DFT results

We ran r2SCAN on Mo₃Al (space group Pm3̄n, cubic) (Cr₃Si prototype, [100] tensile loading, all other stresses zero) and found that its strain energy at 1% tensile strain is 1.8 meV per atom, its strain energy at 2.5% tensile strain is 10.8 meV per atom, its strain energy at 5% tensile strain is 41.0 meV per atom, its strain energy at 7.5% tensile strain is 87.4 meV per atom, its strain energy at 10% tensile strain is 147.0 meV per atom and its strain energy at 12.5% tensile strain is 217.1 meV per atom.

We ran PBEsol on Ni (space group Fm3̄m, cubic) (under [111] uniaxial tensile stress) (remark: past the first instability in PBEsol) and found that its strain energy at 15% tensile strain is 195.1 meV per atom, its strain energy at 17.5% tensile strain is 250.1 meV per atom, its strain energy at 20% tensile strain is 307.7 meV per atom, its strain energy at 22.5% tensile strain is 366.8 meV per atom, its strain energy at 25% tensile strain is 426.5 meV per atom and its strain energy at 27.5% tensile strain is 486.0 meV per atom.